Computed values

compound & space group & case & method & substitution energy E_sub [eV] \\
\hline
Th2Al2C3 & Pnnm & Th-site La (La(Th)), 1 out of 8 & r2SCAN & 0.9 \\